* OSG (SiCOH) with a Si-CH₂-Si to Si-O-Si ratio of 1:3 (Si₃₂C₁₆O₄₈H₃₂ cell), one Cl2 molecule, most stable location in one simulation box, center-to-nearest-atom distance in undisturbed glass: 2.85 Å, shortest contact: Cl···H 2.42 Å: PBE0-D3(BJ) on r2SCAN+rVV10 geometries (remark: not checked against measurements; the glass is a bond-switching model; for the intact gas, which may also react with the glass) solution energy (from the free gas, negative if bound) -0.50 eV
* amorphous SiO₂ network averaging 1/6 OH group per Si atom (model stoichiometry Si₃₆O₇₅H₆), one Kr atom, most stable location in one simulation box, center-to-nearest-atom distance in undisturbed glass: 3.26 Å, shortest contact: Kr···O 3.29 Å: r2SCAN on r2SCAN+rVV10 geometries (remark: not checked against measurements; the glass is a bond-switching model) solution energy (from the free gas, negative if bound) -0.05 eV